compound & theory & remark & shortest bond from adsorbate C to surface Rh [Å] & shortest bond from adsorbate N to surface Rh [Å] & longest C-N bond length within the adsorbate [Å] & C-C bond length within the adsorbate [Å] \\
\hline
CH3NC(CH3)NCH on Rh(111) & rev-vdW-DF2 & some starts fell apart, so it may be short-lived & 1.98 & 2.06 & 1.45 & 1.50 \\